Within DFT (r2SCAN), Ca2MgP2 (Cmc21) is found to have a powder d of 5.43 pm/V, a largest d with pump and harmonic polarised alike of 9.71 pm/V and a Miller ratio of 0.024 pm/V. BaIrGe3 (I4mm) was studied in DFT (r2SCAN), where its resistivity at 300 K (a) equals 33 μΩ cm and its resistivity at 300 K (c) equals 23 μΩ cm. Within r2SCAN+rVV10, orthorhombic Ba1 Mn1 S3 Sr1 (Pnma) (at a temperature of 600 K) is found to have a frequency below which heat is carried in 100 nm grains (50%) of 49 cm-1 and a frequency below which heat is carried in 100 nm grains (90%) of 122 cm-1. P-type transport in orthorhombic Ba1 Ga1 La1 O4 (P2₁2₁2₁) was studied in HSE06+SOC, where its Seebeck coefficient at 600 K (doping 1e+18 per cm³) equals 762 μV/K, its Seebeck coefficient at 600 K (doping 1e+19 per cm³) equals 564 μV/K, its Seebeck coefficient at 600 K (doping 1e+20 per cm³) equals 367 μV/K and its Seebeck coefficient at 600 K (doping 1e+21 per cm³) equals 183 μV/K. orthorhombic B3 Be4 Cs1 O9 (Pnma) (at a temperature of 300 K) was studied in DFT (r2SCAN), where its lattice thermal conductivity equals 4.0 W/(m K), its isotopically pure lattice thermal conductivity equals 4.2 W/(m K), its lattice thermal conductivity in 100 nm grains equals 3.1 W/(m K), its lattice thermal diffusivity equals 1.9 mm²/s, its isochoric heat capacity equals 2.11 MJ/(m³ K) and its heat capacity weighted anharmonic linewidth percent of frequency equals 1.0. Within r2SCAN+U, tetragonal Ge4 Mn2 O12 Zr1 (P4/nbm) is found to have a mean phonon frequency (Mn) of 185 cm-1, a mean phonon frequency (Zr) of 226 cm-1, a mean phonon frequency (Ge) of 296 cm-1 and a mean phonon frequency (O) of 477 cm-1. Within HSE06+SOC, mobile electrons in orthorhombic Au1 K1 O2 (Pmmm) is found to have a Seebeck coefficient at 900 K (doping 1e+18 per cm³) of -718 μV/K, a Seebeck coefficient at 900 K (doping 1e+19 per cm³) of -520 μV/K, a Seebeck coefficient at 900 K (doping 1e+20 per cm³) of -326 μV/K and a Seebeck coefficient at 900 K (doping 1e+21 per cm³) of -156 μV/K. Within HSE06+SOC, electrons in NaBS2O8 (P2/c) is found to have a highest power factor over relaxation time (300 K) of 3.2 ×10¹⁰ W/(m K² s), a highest power factor over relaxation time (600 K) of 8.8 ×10¹⁰ W/(m K² s) and a highest power factor over relaxation time (900 K) of 16 ×10¹⁰ W/(m K² s). Holes in LaAs2P3 (P21/m) was studied in r2SCAN+SOC (remark: The undoped crystal's own electrons and holes change the coefficient by 10 μV/K or more up to 10²⁰ per cm³ at 300 K, up to 10²⁰ at 600 K and up to 10²⁰ at 900 K, and the second set's often at heavier doping and lower temperature too. Those values, of which some even have their sign reversed, hang on the overlap, and on giving electrons and holes the same relaxation time. r2SCAN can close a real gap. HSE06 gives these bands a gap of 0.09 eV), where its Seebeck coefficient at 300 K (doping 1e+18 per cm³) equals 5 μV/K, its Seebeck coefficient at 300 K (doping 1e+19 per cm³) equals 15 μV/K, its Seebeck coefficient at 300 K (doping 1e+20 per cm³) equals 80 μV/K and its Seebeck coefficient at 300 K (doping 1e+21 per cm³) equals 28 μV/K. kagome Fe₃Sn₂ (R3̄m) was studied in DFT-PBEsol, where its phonon-limited resistivity at 300 K equals 52 μΩ cm. Within r2SCAN+rVV10 and PBEsol+U, BaLa2MnSe5 (I4/mcm) is found to have an electronic permittivity of 8.28, an ionic permittivity of 13.7, a refractive index of 2.88, a birefringence of 0.063, a reflectance below the gap of 0.234 and an electronic polarisability of 41.6 Å³ per formula unit. Within r2SCAN+U, BaLa3Ti4O12 (P1) is found to have a rms displacement along one axis at 0 K (Ba) of 0.034 Å, a rms displacement along one axis at 0 K (La) of 0.035 Å, a rms displacement along one axis at 0 K (Ti) of 0.037 Å and a rms displacement along one axis at 0 K (O) of 0.059 Å.